DFT results

| formula | system | method | remark | polymorph energy of the bulk from which the slab was cut, measured from the monoclinic (P21/c) bulk [meV per cation] |
|---|---|---|---|---|
| unsupported (011) nanosheet comprising 8 cationic layers of orthorhombic Pca21-HfO2 | top and bottom surfaces each losing 2 O per 37 Å² cell and gaining 2 F per O lost, polar direction c | one-shot HSE06 on r²SCAN+rVV10 orbitals and geometries | not checked against measurements | 71.9 |
| unsupported (010) nanosheet comprising 2 cationic layers of orthorhombic Pca21-Hf0.5Zr0.5O2 | P ∥ c, alternating Hf/Zr planes, unpassivated | LDA on r²SCAN+rVV10 geometries | not checked against measurements | 43.3 |